Simulation summary

PBE+D3 predicts that a sheet of monoclinic ordered SnS0.25Se1.75 (Pm, monoclinic) (1 layer) (remark: doubtful) has a valence band maximum below the vacuum level of 6.05 eV.